According to DFT-HSE06, the point defect V(Sb)^× in zinc-blende InSb (F-43m) (supercell of 32 atoms) (remark: doubtful) has a total spin moment m_s of the cell of 1 μB.
According to DFT-PBEsol, the point defect V(Al)^× in cubic CoAl2O4 (Fd-3m) (supercell of 28 atoms) (remark: doubtful) has a total spin moment m_s of the cell of 0.000 μB and a largest on-site spin moment of 2.803 μB.
At the DFT-HSE06 level, Fe substituting for V in Ti2VN3 (I4/mmm) (1 in 5) shows a total spin moment m_s of the cell of 9.867 μB and a largest on-site spin moment of 3.534 μB.
At the revPBE level, the point defect N(O) in rutile TiO2 (P42/mnm) ((001)-oriented, in-plane biaxial strain of -1.2%, 1 of 16 sites doped) shows a total spin moment m_s of the cell of 1 μB and a largest on-site spin moment of 0.705 μB.
According to mBJ, N substituting for O (site 2 of 4) in Y2TaNbO8 (C2) (12.5% N) has a total spin moment m_s of the cell of 1 μB and a largest on-site spin moment of 0.572 μB.
At the DFT-PBEsol level, the point defect V(Mg)^× in orthorhombic MgAl2O4 (Imma) (supercell of 28 atoms) (remark: doubtful) shows a total spin moment m_s of the cell of 1.998 μB.
According to revTPSS, the point defect V(P)^× (site 4 of 4) in monoclinic Al6P4AsSb (Cm) (supercell of 36 atoms) (remark: doubtful) has a total spin moment m_s of the cell of 0.333 μB and a largest on-site spin moment of 0.031 μB.
At the DFT-PBEsol level, the point defect V(Cs)^× in orthorhombic CsBrF4 (Immm) (supercell of 24 atoms) shows a total spin moment m_s of the cell of 0.997 μB and a largest on-site spin moment of 0.062 μB.
At the DFT-PBE level, the point defect V(Si)^× in zinc-blende SiGe (supercell of 54 atoms) (remark: doubtful) shows a total spin moment m_s of the cell of 0.245 μB and a largest on-site spin moment of 0.014 μB.
At the PBE+D3 level, the point defect V(In)^× in zinc-blende InAs (F-43m) (supercell of 32 atoms) (remark: doubtful: the moment doesn't fit the electron count, so bands are partly filled on this k-mesh) shows a total spin moment m_s of the cell of 1.683 μB and a largest on-site spin moment of 0.209 μB.
At the DFT-PBE level, the point defect Au(Ru) in cubic Ru2FeSi (Fm-3m) (site fraction 1/16) (remark: doubtful) shows a total spin moment m_s of the cell of 33.05 μB.
At the DFT (LDA) level, the point defect P(i)^× in tetragonal Zn3PbSn2P6 (P-4m2) (supercell of 24 atoms) (remark: doubtful) shows a total spin moment m_s of the cell of 0.000 μB and a largest on-site spin moment of 0.000 μB.
According to DFT-PBEsol, a neutral Se-on-As antisite in a sheet of As2Se3 (30-atom cell) has a total spin moment m_s of the cell of 1 μB and a largest on-site spin moment of 0.224 μB.
According to DFT-PBE, the point defect P(O) (site 3 of 3) in orthorhombic Ta2O5 (Cmmm) (with 5% phosphorus) has a total spin moment m_s of the cell of 1 μB and a largest on-site spin moment of 0.408 μB.
According to DFT (LDA), the point defect I(S) (site 1 of 5) in rhombohedral Mg4CdS5 (R3m) (with 6.67% iodine) (remark: doubtful) has a total spin moment m_s of the cell of 0.001 μB and a largest on-site spin moment of 0.000 μB.
At the DFT-PBEsol level, the point defect Ti(In) in alpha-CuInSe2 (with 25% titanium) shows a total spin moment m_s of the cell of 0.958 μB and a largest on-site spin moment of 0.661 μB.